{"compound": "bare AlN(101̄0) surface", "system": "ordered monolayer of the thiol C6HF5S (R-SH → RS* + H*, R = pentafluorophenyl, H* on a surface anion), 3.24 molecules per nm², 2 per cell", "method": "optB88-vdW on rev-vdW-DF2 geometries", "remark": "not checked against measurements", "reaction energy per molecule relative to the uncoated surface and gas-phase molecules (negative = favorable) [eV]": -3.79}
{"compound": "amorphous indium gallium zinc oxide with an atomic ratio of In:Ga:Zn = 10:1:1", "system": "O atom (neighbours Zn at 1.86 Å (which has 4 O), In at 2.08 Å (6 O), In at 2.14 Å (4 O); 2.7 Å from the defect) at an O vacancy (charge 0; the missing O was bonded to 2 In, 1 Ga and 1 Zn; nearest metals In at 1.4 Å, Ga at 1.7 Å, In at 2.5 Å, Zn at 2.6 Å and In at 3.5 Å), 1 eV broadening, energy scale calibrated to ZnO's measured peak", "method": "LAK with a full core hole on r2SCAN geometries", "remark": "not checked against measurements; a learned potential made the glass", "O K-edge σ_abs at peak 1 of 2 [Mb]": 0.91, "σ_peak (O K-edge, 2nd of 2 peaks) [Mb]": 0.83}
{"compound": "reaction Ta((CH3)3CN)(N(CH3)2)3(NH3)* → Ta((CH3)3CN)(N(CH3)2)2(NH3)* + N(CH3)2* on N-terminated ε-TaN(10-11)", "method": "r2SCAN+rVV10//rev-vdW-DF2", "remark": "the same calculation in rev-vdW-DF2 missed its lab check; a pose with a barely broken bond is lower", "barrier height from the adsorbed reactant to the transition state [eV]": 0.01}
{"compound": "hydroxylated wurtzite ZnO(0001) (5.6 bridging OH/nm²)", "system": "Cl atom (in Cl2HSi; bonded to Si; Cl-Si 2.04 Å) of reacted SiHCl3 (split into Cl2HSi (on O) and Cl (on Zn)), coverage 0.92 per nm²", "method": "r2SCAN on r2SCAN+rVV10 geometries", "remark": "the slab has an unscreened polarization field; other products may be lower", "Bader charge on Cl in the ground state [e]": -0.76, "Bader charge of Cl with the core hole (hole charge included) [e]": 0.03, "Bader electron gain ΔN of the adsorbate in response to core ionization (overestimates the transferred charge)": 0.17}
{"compound": "reactant complex of the gas-phase ligand exchange Ir(EtCp)(cod) + AlH3 → IrH(cod) + AlH2(EtCp)", "system": "singlet; cod: 1,5-cyclooctadiene", "method": "ωB97X-D3(BJ)", "relative entropy at 298 K and 1 bar (vs. separated reactants) [J/(mol K)]": -166.5, "bond length d_Ir–Al of the additional bond between the two reacting species [angstrom]": 2.75, "Mayer bond order (MBO) of the additional Ir–Al bond linking the reactants": 0.36, "Hirshfeld charge of the first reactant fragment [e]": 0.39}
{"compound": "wurtzite InN", "system": "La replacing In, neutral, 1e20 defects/cm³, averaged over directions", "method": "PBEsol (partly with r2SCAN force constants) + T-matrix and Boltzmann transport", "remark": "the same calculation in r2SCAN missed its lab check; the host's gap nearly or wholly closes in this functional", "loss of lattice thermal conductivity (LTC) at 300 K [%]": 42, "1/κ_defective − 1/κ_pristine at 300 K [m K/kW]": 6.5}
{"compound": "H_i in a-In-Hf-O (In:Hf = 5:1)", "system": "155-atom sample no. 3, Fermi level at the conduction band minimum, against ½H2", "method": "r2SCAN", "remark": "a learned potential made the glass; not checked against measurements", "lowest defect formation energy over all sites, charge state +1 [eV]": -1.02, "formation energy at the most stable site in charge state -1 (hydride only at charge -1) [eV]": 0.97}
{"compound": "reaction N2H4* → 2 NH2* on Ru(0001) precovered with 1.9 (MeCp) per nm²", "system": "1.59 nm² cell", "method": "rev-vdW-DF2", "remark": "this method missed its lab check on clean surfaces' barriers; any barrier to entering the layer is left out", "transition-state energy relative to the gas-phase reactant [eV]": -0.83}
{"compound": "ligand-exchange pathway from InCl₃ + GeH₄ to InHCl₂ + GeH₃Cl in the gas phase", "method": "transition-state theory with Eckart tunneling on ωB97M-V//ωB97X-D3(BJ)", "remark": "not checked against measurements", "log10 of the per-collision reaction probability at 100 °C in the high-pressure limit": -15.1, "log10 of the per-collision reaction probability at 200 °C in the high-pressure limit": -12.6, "log10 of the per-collision reaction probability at 300 °C in the high-pressure limit": -11.0, "log10 of the per-collision reaction probability at 400 °C in the high-pressure limit": -9.8}
{"compound": "near-interface V_N–F defect in the HfO₂/GaN(0001) stack", "system": "1.5 Å into the GaN from interface 1, the Ga face, (0001), of GaN against HfO2", "method": "TASK", "remark": "one site in one model; a metastable level in HSE06; includes a wider rearrangement of the stack; its depth differs with its charge; the same calculation in HSE06 missed its lab check", "defect transition level (+1/0) above E_V of GaN [eV]": 1.84}
{"compound": "fivefold-coordinated site on GaF₃(011̄2)", "system": "ligand transfer F* + In(CH3)3 → CH3* + InF(CH3)2, which hands CH3 to a top Ga atom (originally bonded to 5 F), 2.01 nm² cell", "method": "r2SCAN+rVV10", "remark": "other bonds change too", "Bader charge of the reacting Ga atom at the transition state [e]": 2.08, "Bader charge of the reacting F atom at the transition state [e]": -0.77, "Bader charge of the reacting In atom at the transition state [e]": 1.45, "Bader charge of the reacting C atom at the transition state [e]": -0.61}
{"compound": "N on O's site near the interface of SiO2 on the polar faces of GaN", "system": "2.0 Å into the amorphous SiO2 from interface 2, the N face, (000-1), of GaN against SiO2, at a site bonded to 1 Ga + 1 Si", "method": "r2SCAN", "remark": "one site in one model; the same calculation in HSE06 missed its lab check", "defect transition level (+2/+1) above E_V of GaN [eV]": 0.16, "defect transition level (+1/0) above E_V of GaN [eV]": 0.73, "defect transition level (0/-1) above E_V of GaN [eV]": 1.51}